Hf2Zn2Sn [Cmmm] by LDA (remark: doubtful: it includes the strain energy of another functional's geometry) → formation energy -0.3 eV/atom
BaPd₂Ga [R3̄m, No. 166] by HSE06 → volume 24 Å³/atom